First-principles data

formula	space group	system	method	remark	result
W2HfO8	P-3m1	-	r²SCAN+rVV10	-	spin-orbit-corrected cohesive energy E_coh 6.77 eV/atom
MgSn2O5	Cmcm	Mg vacancy	HSE06	-	(0/+) level relative to the valence band maximum 1.72 eV; (0/+) level's depth below the conduction band minimum 1.89 eV; (2−/0) level relative to the valence band maximum 2.23 eV; (2−/0) level's depth below the conduction band minimum 1.37 eV
(100)-oriented TaGaF6 surface	Fm-3m	top layer F, then GaTaF4, from the bulk band edges	HSE06	-	E_vac − E_CBM 2.87 eV
(111)-oriented Pd5Y3 surface	Cmcm	top layer Pd, then YPd	r²SCAN	-	work function Φ 3.89 eV
baddeleyite-type HfO2	-	defect pair of Lu substituting for Hf and Sr substituting for Hf	PBE0	the host may rearrange around Lu_Hf–Sr_Hf(0); the host may rearrange around Sr_Hf(+1)	pairing energy for Lu_Hf^{-} + Sr_Hf^{+} -> (Lu_Hf–Sr_Hf)^{0} (positive means attraction) 0.80 eV
Al2SiO4F2	Pnma	(100) surface, ending in half a plane of O2F4 over 2 Al, from the bulk band edges	r²SCAN	-	IP 10.41 eV
(110)-oriented half-Heusler PtYbSb surface	-	top layer PtYbSb, then PtYbSb	r²SCAN	-	direction-averaged surface stress (tensile positive) 1.1 N/m
CuNb13O33	C2/m	Nb on Cu's site	r²SCAN with HSE06 band edges	further charges may be stable; By its imaginary polar vibration the perfect crystal would distort at 0 K, and these numbers are for the undistorted form	number of unpaired spins in charge state +4 0.00; number of unpaired spins in charge state +3 1; number of unpaired spins in charge state +2 0.00
Ba5Se4S	Immm	Se vacancy defect, 4j site at (0.5, 0, 0.3), most favorable growth conditions for the defect	r²SCAN+rVV10 with HSE06 band edges	further charges may be stable	defect formation enthalpy with the Fermi energy at midgap -1.05 eV
Ca3Ni2O7	Cmc21	(100) surface, ending in O over Ca, from the bulk band edges	r²SCAN	-	IP 4.11 eV
(112)-oriented CrVO4-type VPO4 surface	-	top layer O, then O	r²SCAN+U	-	surface formation energy 0.86 J/m2
(111)-oriented Ti2Sc2O7 surface	C2/m	top layer O, then O and Sc	r²SCAN	-	calculated Eg(surface) 4.04 eV
PdBa4P	P2/m	-	r²SCAN+rVV10	-	layer exfoliation energy 35.4 meV/Å^2; per-atom exfoliation energy 217 meV per atom; exfoliation energy relative to a lower-energy bulk stacking 36.0 meV/Å^2; single-layer electronic density of states at the Fermi energy 0.90 per eV per atom; Φ_monolayer 2.70 eV
(20-1)-oriented La3ONSe2 surface	C2/m	top layer O, then La	r²SCAN	-	surface formation energy 0.47 J/m2
rock-salt CaO	-	migration of the O vacancy, charge state +2	RPA+ on HSE06's orbitals	not checked against measurements	migration energy for a nearest-neighbour jump of 3.39 Å 2.00 eV
(011)-oriented Ni2MgCa2 surface	Immm	top layer Mg, then CaNi and, on the other side, top layer CaNi, then CaNi	r²SCAN	-	average surface formation energy 0.90 J/m2; mean surface stress (fxx + fyy)/2 (tension positive) 0.6 N/m
Bi2MoO6	Pca21	(110) surface, ending in O over BiO2, from the bulk band edges	r²SCAN	-	E_vac − E_CBM 4.07 eV
Zn2TeSe	I-42d	Se self-interstitial	r²SCAN+rVV10 with HSE06 band edges	further charges may be stable	0–0 transition energy for electron capture starting from charge state +2 2.11 eV; Franck–Condon shift for electron capture at charge +2 0.62 eV; luminescence peak if a centre of charge +2 captures an electron radiatively 1.49 eV; photoluminescence linewidth at 300 K for recombination of a conduction-band electron with the defect in charge state +2 0.43 eV
Sr3Al4O9	P-1	(100) surface, ending in O over Sr, from the bulk band edges	HSE06	-	IP 6.20 eV
WSrON2	P1	O vacancy defect, 1a (0.49, 0.0, 0.04)	HSE06	further charges may be stable	(0/2+) level relative to the valence band maximum 1.21 eV; (0/2+) level's depth below the conduction band minimum 0.20 eV
Ba3Y2WO9	P-3m1	(10-11) surface, ending in Y over 2 O, from the bulk band edges	HSE06	-	IP 4.47 eV
(001)-oriented CuMg2 surface	Fddd	top layer half a plane of Mg, then Mg	r²SCAN	-	shift of the outer Mg atoms toward the vacuum, relative to the slab midplane -0.17 Å
MgZn3S4	I-42m	S vacancy	DD-RSH-CAM	-	(0/2+) level relative to the valence band maximum 2.24 eV; (0/2+) level's depth below the conduction band minimum 2.17 eV; (−/0) level relative to the valence band maximum 3.97 eV; (−/0) level's depth below the conduction band minimum 0.44 eV; (2−/−) level relative to the valence band maximum 4.23 eV; (2−/−) level's depth below the conduction band minimum 0.18 eV
NaBC4O8	Cmcm	(101) surface, ending in 2 O over 2 O and 2 C, from the bulk band edges	HSE06	-	IP 9.03 eV
(112)-oriented In5RhDy surface	P4/mmm	top layer 2 In, then DyRhIn	r²SCAN	-	shift of the outer In atoms toward the vacuum, relative to the slab midplane 0.16 Å
SnTiO4	I4_1md	Sn vacancy defect	r²SCAN with HSE06 band edges	further charges may be stable	(4−/+) level relative to the valence band maximum 1.26 eV; (4−/+) level's depth below the conduction band minimum 2.17 eV
CsNi2F6	Fd-3m	-	r²SCAN	-	NN Ni–F separation 1.92 Å; NN Cs–F separation 3.10 Å
ZnCu2GeSe2S2	Fmm2	-	r²SCAN	-	volume per atom 20.1 A^3/atom
(10-12)-oriented Ca2BaTe3 surface	P-3m1	top layer Te, then BaCa2Te	r²SCAN+rVV10	-	shift of the outer Te atoms toward the vacuum, relative to the slab midplane 0.06 Å
ErB2C2	P4/mbm	(101) surface, ending in Er over BC and, on the other side, ending in BC over BC	r²SCAN	-	average surface formation energy 1.96 J/m2; mean surface stress (fxx + fyy)/2 (tension positive) 1.6 N/m
(110)-oriented PdP2 surface	C2/c	top layer half a plane of P, then P and Pd, from the bulk band edges	r²SCAN	-	IP 5.60 eV
TaVO5	P21/c	interstitial O	r²SCAN with HSE06 band edges	-	(+/2+) level relative to the valence band maximum 0.61 eV; (+/2+) level's depth below the conduction band minimum 2.99 eV; (0/+) level relative to the valence band maximum 1.56 eV; (0/+) level's depth below the conduction band minimum 2.04 eV; (2−/0) level relative to the valence band maximum 2.08 eV; (2−/0) level's depth below the conduction band minimum 1.52 eV